{"compound": "gas-phase dissociative ionization e⁻ + NHiPr → MeCH=NH⁺ + CH3 + 2 e⁻", "system": "parent molecule: isopropylaminyl radical", "method": "ωB97M-V//ωB97X-D3(BJ)", "remark": "not checked against measurements", "thermochemical threshold energy at 0 K [eV]": 10.09}
{"compound": "electron-induced dipolar dissociation of gaseous CH3CF=CH2 into F⁻ and CH3CCH2⁺", "system": "parent molecule: 2-fluoropropene", "method": "ωB97M-V//ωB97X-D3(BJ)", "remark": "not checked against measurements", "thermochemical threshold energy at 0 K [eV]": 9.38}
{"compound": "Cl⁻ production by DEA to gas-phase WF5Cl with WF5 as the neutral fragment", "method": "r2SCAN-D4//ωB97X-D3(BJ)", "remark": "not checked against measurements", "thermochemical threshold energy at 0 K [eV]": 0.10}
{"compound": "gas-phase dissociative electron attachment e⁻ + BMe2Cl → BMeCl⁻ + CH3", "method": "PBE0-D3(BJ)//ωB97X-D3(BJ)", "remark": "not checked against measurements", "thermochemical threshold energy at 0 K [eV]": 3.92}
{"compound": "the gas-phase dissociative ionization e⁻ + BEt2Cl → BEtCl + C2H5⁺ + 2 e⁻", "method": "PBE0-D3(BJ)//ωB97X-D3(BJ)", "remark": "not checked against measurements", "thermochemical threshold energy at 0 K [eV]": 12.34}
{"compound": "gas-phase dissociative ionization e⁻ + WO2H(OiPr) → W(O)H(OiPr) + O⁺ + 2 e⁻", "method": "ωB97M-V//ωB97X-D3(BJ)", "remark": "not checked against measurements", "thermochemical threshold energy at 0 K [eV]": 21.07}
{"compound": "neutral loss of NH2 on electron ionization of gaseous TaF3(NH2) (products: TaF3⁺ + NH2 + 2 e⁻)", "method": "r2SCAN-D4//ωB97X-D3(BJ)", "remark": "not checked against measurements", "thermochemical threshold energy at 0 K [eV]": 11.82}
{"compound": "F⁻ production by DEA to gas-phase ReOF5 with ReOF4 as the neutral fragment", "method": "PBE0-D3(BJ)//ωB97X-D3(BJ)", "remark": "not checked against measurements", "thermochemical threshold energy at 0 K [eV]": -0.54}
{"compound": "electron-induced heterolysis BH2(NH2) → BH2⁺ + NH2⁻ in the gas phase", "method": "PBE0-D3(BJ)//ωB97X-D3(BJ)", "remark": "not checked against measurements", "thermochemical threshold energy at 0 K [eV]": 13.84}
{"compound": "the gas-phase dissociative ionization e⁻ + MoOCl(NMe2) → MoCl(NMe2)⁺ + O + 2 e⁻", "method": "PBE0-D3(BJ)//ωB97X-D3(BJ)", "remark": "not checked against measurements; a ground state's spin is unsure", "thermochemical threshold energy at 0 K [eV]": 13.17}
{"compound": "gas-phase dissociative electron attachment e⁻ + nPrCHO → CH3CH2CH2CO + H⁻", "system": "parent molecule: butanal", "method": "r2SCAN-D4//ωB97X-D3(BJ)", "remark": "not checked against measurements", "thermochemical threshold energy at 0 K [eV]": 2.92}
{"compound": "the gas-phase dissociative electron attachment e⁻ + SO3 → SO2⁻ + O", "method": "B2GP-PLYP-D3(BJ)//ωB97X-D3(BJ)", "remark": "not checked against measurements", "thermochemical threshold energy at 0 K [eV]": 2.21}
{"compound": "gas-phase ion-pair formation e⁻ + ZnMe(NSi2H6) → Zn(NSi2H6)⁻ + CH3⁺ + e⁻", "method": "B2GP-PLYP-D3(BJ)//ωB97X-D3(BJ)", "remark": "not checked against measurements", "thermochemical threshold energy at 0 K [eV]": 10.92}
{"compound": "gas-phase dissociative ionization e⁻ + GeCl3(Me-amd) → GeCl2(Me-amd)⁺ + Cl + 2 e⁻", "system": "Me-amd: N,N'-dimethylacetamidinato", "method": "B2GP-PLYP-D3(BJ)//ωB97X-D3(BJ)", "remark": "not checked against measurements", "thermochemical threshold energy at 0 K [eV]": 9.54}
{"compound": "gas-phase dissociative electron attachment e⁻ + PhNMe2 → C8H10N (SMILES [CH2]N(C)c1ccccc1) + H⁻", "system": "parent molecule: N,N-dimethylaniline", "method": "ωB97M-V//ωB97X-D3(BJ)", "remark": "not checked against measurements", "thermochemical threshold energy at 0 K [eV]": 3.04}
{"compound": "gas-phase dissociative ionization e⁻ + GeH2MeCl → GeH2Cl⁺ + CH3 + 2 e⁻", "method": "ωB97M-V//ωB97X-D3(BJ)", "remark": "not checked against measurements", "thermochemical threshold energy at 0 K [eV]": 11.31}